GaSiO3(10-10) (P-31m), 8.1 Å film; HSE06; surface energy: 1.3 J/m²
Mn-Co-Zn compound Mn2CoZn (P4mm), (110) surface plane, 6.0 Å film; HSE06 (remark: doubtful: it includes the strain energy of another functional's geometry); surface energy: 0.8 J/m²
Y-Ta-Al compound YTaAl (P4/nmm), (100) surface plane, 8.1 Å film; optB86b-vdW (remark: doubtful: it includes the strain energy of another functional's geometry); surface energy: 1.8 J/m²
ordered GaP0.4As0.2Sb0.4(010) (Imm2), 8.1 Å film; HISS (remark: doubtful: it includes the strain energy of another functional's geometry); surface energy: 0.7 J/m²
CoAgAl2 (I-4m2), (100) surface, 5.5 Å film; r²SCAN; surface energy: 1.7 J/m²
tetragonal lithium yttrium fluoride(001), 10.7 Å film; r2SCAN+rVV10; surface energy: 1.0 J/m²
FrHPo (Amm2), (010) surface, 12.5 Å film; HSE06 (remark: doubtful); surface energy: 0.2 J/m²
Ba-Ag-Sn compound Ba3Ag2Sn2 (C2/m), (010) surface plane, 7.4 Å film; AM05 (remark: doubtful: it includes the strain energy of another functional's geometry); surface energy: 0.7 J/m²
calcium iridium cobalt silicide (CaIrCoSi2) (I-4m2), (100) surface plane, 7.9 Å film; PBEsol; surface energy: 2.0 J/m²
Mg-Eu compound Mg2Eu (P63/mmc), (10-10) surface plane, 16.2 Å film; HSE06 (remark: doubtful: it includes the strain energy of another functional's geometry); surface energy: 0.6 J/m²
Nb-Pt compound Nb2Pt (I4/mcm), (101) surface plane, 8.0 Å film; r2SCAN+D3(BJ)-ATM+SOC (remark: doubtful: it includes the strain energy of another functional's geometry); surface energy: 2.7 J/m²
Sr2FeMoO6 (I4/m), (100) surface, 5.5 Å film; PBEsol; surface energy: 0.9 J/m²
magnesium ruthenium rhodium silicide (MgRuRhSi) (F-43m), (110) surface plane, 8.4 Å film; BEEF-vdW (remark: doubtful: it includes the strain energy of another functional's geometry); surface energy: 1.8 J/m²
lanthanum copper phosphide (LaCu2P2) (P-3m1), (11-20) surface plane, 7.9 Å film; LDA (remark: doubtful: it includes the strain energy of another functional's geometry); surface energy: 1.1 J/m²
CaCu2GeS4 (I-42m), (100) surface, 8.7 Å film; PBEsol; surface energy: 0.7 J/m²
lead tin sulfide (Pb4SnS5) (C2/m), (100) surface plane, 12.0 Å film; WC (remark: doubtful: it includes the strain energy of another functional's geometry); surface energy: 0.6 J/m²